DFT results

When gaseous ZrCl3(SMe) (name: trichloro(methanethiolato)zirconium) is calculated with CCSD(T)//ωB97X-D3(BJ) (remark: not checked against measurements), the vertical ionization energy is 9.89 eV, the adiabatic ionization energy is 9.28 eV, the vertical electron affinity is 0.91 eV, the adiabatic electron affinity is 1.47 eV and the anion vertical detachment energy is 1.90 eV.
When gaseous GeOCl (name: chlorooxogermanium) is calculated with r2SCAN-D4//ωB97X-D3(BJ) (remark: not checked against measurements), the vertical ionization energy is 10.49 eV, the adiabatic ionization energy is 9.58 eV, the vertical electron affinity is 2.89 eV, the adiabatic electron affinity is 3.31 eV and the anion vertical detachment energy is 3.62 eV.